Simulation summary

r²SCAN with HSE06 band edges predicts that Li_Sr in monoclinic SrAl2O4 (Wyckoff position 2a (0.2, 0, 0.03)) (remark: further charges may be stable) has a (0/-1) CTL above the VBM of 1.68 eV and a (0/-1) CTL below the CBM of 4.28 eV. DFT (r2SCAN) gives a Nb5Ni4P4(001) slab (space group I4/m, tetragonal) (outermost layer Nb5Ni4P4, subsurface Nb5Ni4P4) a scalar surface stress ½ Tr f (positive if tensile) of 2.6 N/m. r²SCAN+rVV10 with HSE06 band edges predicts that Al_Mg in AgMg2AlSe4 (space group I-42m, tetragonal) (in the growth regime where the defect forms most readily) has a formation energy in the +1 charge state with the Fermi level at the valence band maximum of -1.09 eV, a formation energy in the 0 charge state with the Fermi level at the valence band maximum of 1.77 eV and a formation energy in the -1 charge state with the Fermi level at the valence band maximum of 4.66 eV. DFT (r2SCAN) predicts that the (100) surface of TbRhO3 (space group Pnma) (ending in 2 O over Tb, from the bulk band edges) (remark: 4f levels left out) has an ionization potential of 4.84 eV. r²SCAN+rVV10 predicts that a Ba2ZnSe3(100) slab (space group Pnma, orthorhombic) (outermost layer Ba, subsurface Se, a half layer of Ba, Se, Zn and Se) has an outward displacement of the outermost Ba atoms relative to the slab centre of -0.28 angstrom. r²SCAN with HSE06 band edges gives H_i in Cu3P4S3Br3 (space group Pnma, orthorhombic) a zero-phonon line energy E_ZPL for capture of a hole by the defect with charge -1 of 1.62 eV, a reorganization energy for hole capture by the q = -1 defect of 0.30 eV, an average phonon energy for hole capture in charge state -1 of 40 meV, a lower bound on the HR factor for hole capture at charge -1 of 7.3, a classical nonradiative hole-trapping barrier (defect charge -1 before capture) of 1.49 eV and a PL band maximum ħω_max for radiative capture of a VBM hole in charge state -1 of 1.33 eV. hybrid DFT (HSE06) predicts that an Y_Hf-Sr_Hf pair in monoclinic HfO2 (space group P21/c, monoclinic) has a binding energy E_b (> 0 is attractive) for (Sr_Hf–Y_Hf)′′′ formed from Sr_Hf′′ + Y_Hf′ of -0.35 eV. r²SCAN+rVV10 gives a Pt2Se3(0001) slab (space group R-3m, rhombohedral) (outermost layer Se, subsurface Pt, Se and Se) an energy per unit area to cleave the crystal of 27.8 meV Å⁻² and a scalar surface stress ½ Tr f (positive if tensile) of 0.7 N/m.